GGA-PBE gives B1 scandium nitride an electronic DOS in a window of about ±0.2 eV centered on the Fermi energy of 0.022 states/eV per atom, an arithmetic mean of the Voigt and Reuss shear moduli of 155.8 GPa, an E_VRH of 370.9 GPa, a single-crystal elastic constant C11 of 389.3 GPa, a single-crystal elastic constant C12 of 104.9 GPa and a single-crystal elastic constant C44 of 165.5 GPa.

GGA-PBE predicts that lithium orthotantalate (Pmn2_1, no. 31) (under uniaxial strain of -0.5% in the [001] direction) (remark: doubtful) has an orientationally averaged effective hole mass (harmonic average) of 3.362 m₀.

PET-OMat-S (machine-learned potential) predicts that VNiGe2Si2 (F222, no. 22) has a cell volume per atom of 14 Å³ per atom.

r²SCAN predicts that SrHfZn2 (P4/mmm, no. 123) (under uniaxial strain of -2% in the [001] direction) has an electronic DOS in a window of about ±0.2 eV centered on the Fermi energy of 0.473 states/eV per atom.

Experimentally, Li2TiO3 (C2/c) has a density of 3.42 g/cm³. GGA-PBE gives Li2TiO3 (Immm) a theoretical density of 3.455 g/cm3 and an average nearest-neighbour interatomic distance of 1.990 Å.

PBE+U gives MnZnO2 (P3m1, no. 156) an electronic DOS in a window of about ±0.2 eV centered on the Fermi energy of 0.027 states/eV per atom, a degree of spin polarisation around E_F of 76.41 % and a largest atomic spin magnetic moment of 4.469 μ_B.

r²SCAN+rVV10 gives InGaN2 (P3m1) a cell volume per atom of 13 Å³ per atom.

PW91 predicts that LaNbCoAu (Amm2) has an electronic DOS in a window of about ±0.2 eV centered on the Fermi energy of 0.949 states/eV per atom and an average v_F of 2.932 10⁵ m/s.

GGA-PBEsol predicts that Zn7S6Se (Imm2, no. 44) (-1% biaxial strain parallel to (001)) has an orientationally averaged effective hole mass (harmonic average) of 0.395 m₀, a strain energy of 1.245 meV atom⁻¹ and a mean in-plane stress σ_∥ (positive = tensile) of -0.939 GPa.

r²SCAN gives NbW3C2N2 (Pmm2, no. 25) (+2% biaxial strain in (001), no Poisson relaxation) an electronic DOS in a window of about ±0.2 eV centered on the Fermi energy of 0.234 states/eV per atom and a mean in-plane stress σ_∥ (positive = tensile) of 17.67 GPa.

GGA-PBEsol predicts that SrPbRu2O6 (I-42m, no. 121) has a cell volume per atom of 12 Å³ per atom.

r²SCAN gives Mn2FeCo (Pmm2) (-1% uniaxial strain along [001]) (remark: doubtful) an electronic DOS in a window of about ±0.2 eV centered on the Fermi energy of 1.086 states/eV per atom and an average v_F of 2.835 10⁵ m/s.